Calculated properties

Crystal & Symmetry & System & Theory & Remark & Defect formation enthalpy ΔH$_f$ [eV] \\
\hline
TiPd$_5$Sb & P4/mmm & neutral palladium on the antimony site (Pd$_{Sb}$), relative to the pure elements, supercell of 28 atoms & PET-OMAD-S (machine-learned potential) & - & 1.7 \\
MgCo$_6$GaC$_2$ & Fm-3m & neutral cobalt on the magnesium site (Co$_{Mg}$), relative to the pure elements, supercell of 40 atoms & PET-OMat-S (machine-learned potential) & - & 1.4 \\
CsRbAuP & P2$_1$/m & neutral missing rubidium atom (v$_{Rb}$), relative to the pure elements, supercell of 32 atoms & r²SCAN+D4 & doubtful: it includes the strain energy of another functional's geometry & 1.1 \\
PtCuAl$_6$ & P4/mmm & neutral missing copper atom (v$_{Cu}$), relative to the pure elements, supercell of 32 atoms & SevenNet-0 (machine-learned potential) & - & 0.4 \\
La3Pt4Ge2 & C2/m & neutral La vacancy (site 1 of 2), 27-atom cell, from the pure elements & DFT-PBEsol & doubtful: the cell's symmetry or starting geometry may have kept it from a lower structure & 4.8 \\
SnPtSe$_4$ & P-3m1 & neutral platinum on the selenium site (Pt$_{Se}$) (next to 3 Sn), relative to the pure elements, supercell of 24 atoms & rev-vdW-DF2 & - & 0.9 \\
Cu$_7$Al & Fm-3m & neutral copper on the aluminum site (Cu$_{Al}$), Cu-rich case, periodic cell with 32 atoms & PET-OMat-S (machine-learned potential) & - & 0.0 \\
NbRh$_7$ & Fm-3m & neutral niobium on the rhodium site (Nb$_{Rh}$) (next to 12 Rh), Nb-rich case, periodic cell with 32 atoms & DFT-HSE06 & doubtful: it includes the strain energy of another functional's geometry & -3.1 \\
BaNpP$_2$O$_8$ & C2/c & neutral missing oxygen atom (v$_{O}$) (site 3 of 4), relative to the pure elements, supercell of 48 atoms & DFT-r2SCAN & doubtful: it includes the strain energy of another functional's geometry & 5.0 \\
Sr$_3$Bi$_2$ (tristrontium dibismuthide) & R-3c & neutral hydrogen interstitial (H$_{i}$), Bi-rich case, periodic cell with 30 atoms & DFT-PBEsol & - & 0.7 \\
TlAsTe$_2$ & R3m & neutral arsenic on the tellurium site (As$_{Te}$) (site 1 of 2), relative to the pure elements, supercell of 28 atoms & PET-OMAD-S (machine-learned potential) & - & 0.5 \\
V$_3$Ir$_4$Al$_8$ & Pm-3m & neutral aluminum interstitial (Al$_{i}$), relative to the pure elements, supercell of 30 atoms & MS-PBEl & doubtful: it includes the strain energy of another functional's geometry & 0.0 \\
MgV$_4$AlC$_2$ & P-6m2 & neutral missing carbon atom (Va$_{C}$), relative to the pure elements, supercell of 32 atoms & optB88-vdW & doubtful: it includes the strain energy of another functional's geometry & 2.8 \\
Pb$_2$CdSeTe$_2$ & P3m1 & neutral cadmium on the tellurium site (Cd$_{Te}$) (next to 6 Pb), relative to the pure elements, supercell of 24 atoms & MACE-MPA-0 (machine-learned potential) & - & 1.4 \\
NaCaLuH$_6$ & P-6 & neutral helium interstitial (He$_{i}$), relative to the pure elements, supercell of 27 atoms & DFT-r2SCAN & - & 0.8 \\
Ru$_5$Al$_6$ & C2/m & neutral missing aluminum atom (v$_{Al}$) (6-fold site), Al-rich case, periodic cell with 33 atoms & DFT-PBEsol & doubtful: it relaxed to a cell whose proportions differ from the given one's by over 8% & 4.1 \\